First-principles data

We ran r2SCAN on YIn4N5 [R3m, rhombohedral] and found that its magnetic moment per atom is 0.00 μB/atom.